DFT results

| Compound | Space group | Method | Remark | Magnetic moment per atom [Bohr magnetons per atom] |
|---|---|---|---|---|
| triclinic Hf₃Zr₃Ta₂O₆N₂S₈ | No. 1 | r²SCAN | - | 0.00 |
| rhombohedral Ba₂TeS | No. 166 | r²SCAN+rVV10 | - | 0.00 |
| FeCo2Be | Fm-3m | r²SCAN | - | 1.27 |
| trigonal Li₂Sr₃GeTe₂ | No. 164 | r²SCAN+rVV10 | - | 0.00 |
| cubic V₇Te | No. 229 | r²SCAN | - | 0.00 |
| W9S17 | C2/m | r²SCAN+rVV10 | - | 0.00 |
| orthorhombic Cs₂RbAl₂AsSe₃ | No. 31 | r²SCAN+rVV10 | - | 0.00 |
| mikasaite (ferric sulfate) | - | r²SCAN+rVV10 | - | 0.00 |
| monoclinic Ti₂Ta₂C₃ | No. 12 | r²SCAN | - | 0.00 |
| triclinic Ca₁₂Ti₁₁H₂O₃₃ | No. 1 | r²SCAN+U | - | 0.00 |
| trigonal BaTa₂O₆ (barium metatantalate) | No. 162 | r²SCAN | - | 0.00 |
| triclinic MgTiGe₃O₉ | No. 2 | r²SCAN | - | 0.00 |
| tetragonal Na₂Zn₁₁S₁₂ | No. 137 | r²SCAN+rVV10 | - | 0.00 |
| TmIr | Pm-3m | r²SCAN | 4f moments left out; the magnetic order is undecided | 0.00 |
| cubic Zn₄GeSiO₈ | No. 216 | r²SCAN | - | 0.00 |
| orthorhombic LaRh₂P | No. 63 | r²SCAN | - | 0.00 |
| trigonal Ba₇Ca₁₆HgBr₄₈ | No. 162 | r²SCAN0 | - | 0.00 |
| orthorhombic CsMn₂Se₃ | No. 63 | r²SCAN+rVV10 | - | 0.00 |
| monoclinic Hg₁₇Te₂ | No. 6 | r²SCAN+rVV10 | - | 0.00 |
| tetragonal Ba₄AgAsSe₂ | No. 123 | r²SCAN+rVV10 | - | 0.00 |
| trigonal BaNb₈O₁₄ | No. 164 | r²SCAN | the magnetic order is undecided | 0.04 |
| orthorhombic NiSeS | No. 31 | r²SCAN+rVV10 | - | 0.00 |
| trigonal TlCu₃O₂ | No. 164 | r²SCAN+rVV10 | - | 0.00 |
| BiCuF8 | P-1 | HSE06+D3 | - | 0.00 |
| orthorhombic LaCo₂Al | No. 51 | r²SCAN | the magnetic order is undecided | 0.00 |
| RbLiO | I41/acd | HSE | - | 0.00 |
| monoclinic Li₂H₄TeO₆ | No. 12 | optB88-vdW | - | 0.00 |
| triclinic Gd₇Ti₅O₂₀ | No. 1 | r²SCAN | the magnetic order is undecided | 0.19 |
| orthorhombic YFeWO₆ | No. 33 | r²SCAN+U | - | 0.00 |
| tetragonal LiAu₃ | No. 139 | r²SCAN | - | 0.00 |
| orthorhombic Sc₃RhS₆ | No. 22 | r²SCAN+rVV10 | - | 0.00 |
| monoclinic MgSnF₄ | No. 5 | r²SCAN+rVV10 | - | 0.00 |